First-principles data

PBEsol+SOC gives PdCuSr2Cl8 [No. 69] (remark: not the ground state) a maximum local spin moment of 0.488 μB and a maximum magnitude of the site-projected orbital moment of 0.026 μB.

PBEsol+SOC gives CuCaF6 [No. 148] (-1.6% biaxial strain in the (0001) plane) a maximum local spin moment of 0.490 μB and a maximum magnitude of the site-projected orbital moment of 0.033 μB.